First-principles data

| formula | space group | case | functional | result |
|---|---|---|---|---|
| GaCu₃ | Fm3̄m, no. 225 | - | r2SCAN | average DOS within approximately ±0.2 eV of the Fermi level 0.257 states/eV per atom; mean Fermi speed 12.21 10⁵ m/s |
| AlMoB₄ | P6/mmm, no. 191 | -1.6% uniaxial strain parallel to [11̄00] | PBEsol | average DOS within approximately ±0.2 eV of the Fermi level 0.371 states/eV per atom; E_strained − E_unstrained 3.791 meV/atom; σ (uniaxial, tension positive) -8.961 GPa |